DFT results

With transition-state theory on rev-vdW-DF2//r²SCAN+rVV10 (no better than guessing on published processes), we obtain for the initial uptake of (cyclopentadienyl)trimethoxohafnium after the inhibitor acetic acid (100 Pa; a layer with a one-molecule gap in each cell wherever it stays) on bare W(110) versus amorphous SiO2 with 4.1 OH per nm² (precursor at 10 Pa) (remark: this method missed its lab check on sticking probabilities; first steps on ideal surfaces, not a film's selectivity; one patch of a glass that a learned potential made; the slab has a lower form; this approach missed its lab check on selectivity; uptake on SiO2 may be too low; uptake on W(110) may be too low) a log10[uptake rate on W(110) / uptake rate on SiO2] at 150 °C of -24.7.